DFT results

Si(111), with one H on each top Si atom, then modified (added H: 10.4 per nm²), recoil ejection of H from the surface, kick along the outward normal to the H atom, which has 1 H-Si bond to the surface and is outermost, 1.15 nm² cell at 0 K, one trajectory after a recoil of 3.809 eV
functional: r²SCAN molecular dynamics
greatest force pulling the H back: 3.06 eV/Å
rise of the H at the greatest force: 0.53 Å
angle of its flight from the normal (as the H comes clear): 7 degrees
kinetic energy of its lateral motion (as the H comes clear): 0.00 eV
kinetic energy of the slab (as the H comes clear): 0.06 eV
largest displacement in the slab (as the H comes clear): 0.22 Å

Ge(100)-(2×1), with one SH and one H on each dimer, and every SH on the same side of the row, recoil ejection of H from the surface, kick along the outward normal to the H atom, which has 1 H-S bond to the surface and is outermost, 1.28 nm² cell at 0 K, one trajectory after a recoil of 4.562 eV
functional: r²SCAN molecular dynamics
greatest force pulling the H back: 3.24 eV/Å
rise of the H at the greatest force: 1.14 Å
angle of its flight from the normal (as the H comes clear): 60 degrees
kinetic energy of its lateral motion (as the H comes clear): 0.60 eV
kinetic energy of the slab (as the H comes clear): 0.05 eV
largest displacement in the slab (as the H comes clear): 0.08 Å

GaAs(110), with one OH on each top Ga and one H on each top As, recoil ejection of H from the surface, kick along the outward normal to the H atom, which has 1 H-O bond to the surface and is outermost, 1.35 nm² cell at 0 K, one trajectory after a recoil of 6.189 eV
functional: r²SCAN molecular dynamics
greatest force pulling the H back: 5.26 eV/Å
rise of the H at the greatest force: 0.71 Å
angle of its flight from the normal (as the H comes clear): 61 degrees
kinetic energy of its lateral motion (as the H comes clear): 0.69 eV
kinetic energy of the slab (as the H comes clear): 0.07 eV
largest displacement in the slab (as the H comes clear): 0.20 Å